Calculated properties

Calculations on Ga2 Pd3 Pt1 Sc2 [Pmc2_1] with r2SCAN meta-GGA yield a modulus of rigidity (G) of 38.9 GPa and a Young's modulus E of 107 GPa.
Calculations on Ru2 Sb2 Sr1 [I4/mmm] with r2SCAN meta-GGA yield a ρ_calc of 7.80 g/cc, a cohesive energy E_c of 4.40 eV per atom and a density of states at the Fermi level of 0.307 per eV per atom.
Calculations on Cr2 S5 Sn2 [Pbcm] with r²SCAN+rVV10 yield a calculated E_g of 1.05 eV.
With r2SCAN meta-GGA, we obtain for Ge4 Ni1 [R-3m] a V/N of 19.1 A^3/atom.
With r2SCAN meta-GGA, we obtain for Al5 In1 Mn3 [Cmcm] a ρ_calc of 4.58 g/cc, a formation energy ΔE_cp relative to the most competing phases of 201 meV/atom, a cohesive energy E_c of 3.39 eV per atom and a density of states at the Fermi level of 0.42 per eV per atom.
With r2SCAN meta-GGA, we obtain for Lu2 O5 Ru1 [P2_1/c] a ρ_calc of 9.19 g/cc, a formation energy ΔE_cp relative to the most competing phases of 49 meV/atom and a cohesive energy E_c of 6.47 eV per atom.
With r²SCAN+U, we obtain for B1 Mg1 Ni1 O4 [Pnma] (remark: the magnetic order is undecided) a maximum local moment m_max of 0.99 μB, a saturation magnetic polarisation J_s of 0.19 T and an energy of the lowest non-ferromagnetic order relative to the ferromagnetic state of 1 meV per magnetic atom.
With r2SCAN meta-GGA, we obtain for Ba1 Mn2 O6 [P4/mmm] a maximum local moment m_max of 2.03 μB, a saturation magnetic polarisation J_s of 0.00 T, an abs((N_↑ − N_↓)/(N_↑ + N_↓)) at E_F of 0.00 % and an energy of the lowest non-ferromagnetic order relative to the ferromagnetic state of -115 meV per magnetic atom.